At the DFT (PBEsol) level, the band of the antisymmetric deformation of CH3 bonded to Si (2 modes per cell) at the reacting site after the step SiH3CH3(g) → SiH2CH3* + H* (at the two atoms of one dimer (bare Si and bare Si)) on bare Si(001)-2×1 (2.4 nm² cell) (remark: not checked against measurements; the product may have lower forms; rough, from few k-points) shows an in-plane IR intensity per cell (x + y) of 21 km/mol.
At the rev-vdW-DF2 level, the band of the antisymmetric C-H stretch of CH3 bonded to N (the higher in wavenumber of 2 such; 3 modes per cell) at the reacting site after the step N-H* + SiMe2(NMe2)2 → N-SiMe(NMe2)2* + CH4 on β-Si3N4(0001) with 6.0 NH2 and 6.0 NH per nm² (1.5 nm² cell) (remark: not checked against measurements; the product may have lower forms) shows an infrared band strength per cell for out-of-plane polarisation of 2.1 km/mol.
According to r²SCAN+rVV10, the band of the bend of OH bonded to Si (mixed with the antisymmetric Si-O stretch of OH bonded to Si; the 3rd highest in wavenumber of 4 such; one mode per cell) at the reacting site before the step O-H* + HfCl4 → O-HfCl3* + HCl on amorphous SiO2 with a surface OH density of 4.1 nm⁻² (1.5 nm² cell) (remark: not checked against measurements; one small patch, and a learned potential made the glass) has an infrared band strength per cell for out-of-plane polarisation of 5.4 km/mol.
At the DFT (PBEsol) level, the band of the symmetric Si-C stretch of CH3 bonded to Si (one mode per cell) at the reacting site after the step SiMe3(NMe2) → SiMe3* + NMe2* on bare monoclinic HfO2 (-111) slab (1.3 nm² cell) (remark: not checked against measurements; the product may have lower forms) shows an infrared band strength per cell for out-of-plane polarisation of 0.3 km/mol.
At the r²SCAN+rVV10 level, the band of the antisymmetric Si-H stretch of SiH3 bonded to O (2 modes per cell) at the reacting site after the step O-H* + SiH3(NSi2H6) → O-SiH3* + disilazane on hydroxylated α-Al2O3(0001) with a bridging OH density of 15.3 nm⁻² (1.4 nm² cell) (remark: not checked against measurements; the product may have lower forms) shows an infrared band strength per cell for out-of-plane polarisation of 1.5 km/mol.